DFT results

crystal & space group & case & method & defect formation energy [eV] \\
\hline
AuOCl & R-3, #148 & Cl_Au^{0} center, 36-atom cell, μi = μi(pure element) & HSE & 2.73 \\